Computed values

With DFT-r2SCAN, we obtain for SrCu2Al3 in P6/mmm an e-ph resistivity at 300 K (I ∥ ab) of 11.51 uOhm cm, a c-axis resistivity due to electron-phonon scattering at 300 K of 7.899 uOhm cm, a dimensionless electron–phonon coupling λ_el-ph of 0.258 and an electronic mean free path ℓ at 300 K of 16.23 nm.
Calculations on HfV2SiC4 in P3m1 with DFT-HSE06 yield an E_f of 0.01 eV atom⁻¹.
Calculations on ordered Ba0.5Sr1.5Zn in P4mm with optB88-vdW yield an electronic DOS in a window of about ±0.2 eV centered on the Fermi energy of 0.846 states/eV per atom.
With DFT-HSE06, we obtain for the yttrium titanium gallium germanide Y4Ti4Ga3Ge in I4mm (fixed Y4Ti4Si3Ge cell) an electronic DOS in a window of about ±0.4 eV centered on the Fermi energy of 0.712 states/eV per atom.